Q: What does rSCAN give for Sr2CuGe [Amm2] (remark: doubtful: it includes the strain energy of another functional's geometry)?
A: The formation energy per atom is -0.4 eV atom⁻¹.

Task: estimate the DFT (r2SCAN) result for NaAuAl2Se4 [I-4] (remark: doubtful: the cell and its end members may not have kept one structure).
Answer: excess enthalpy over a mechanical mixture of I-42d NaAlSe2 and I-42d AuAlSe2 16.95 meV per atom

Q: What does HSE12s give for Nb3C [Cmcm]?
A: The mean atomic volume is 14 Å³ per atom.

Task: estimate the GAM result for CrFe2ScN [P4/mmm].
Answer: net magnetic moment μ 0.3 μB/atom

Q: What does rVV10 give for SnMoS4 [Cm] (under biaxial strain of +1.5% in the (100) plane)?
A: The calculated band gap E_g is 0.0 eV.

Task: estimate the optB86b-vdW result for FeCo2Ga [Fm-3m].
Answer: electronic density of states near the Fermi level (within about 0.2 eV) 0.292 states/eV per atom, ⟨v_F⟩ 5.804 10⁵ m/s, DOS spin polarization near E_F 49.85 % and maximum atom-resolved spin moment 2.726 μ_B

Task: estimate the DFT-PBEsol result for BaSr2Mg2As4 [C2/m].
Answer: polycrystalline shear wave velocity 2.542 km/s and θ_D^el 280.0 K

Q: What does rSCAN give for Ag3Bi [Pmmn] (on the lattice of Ag3Sb)?
A: The calculated band gap E_g is 0.0 eV.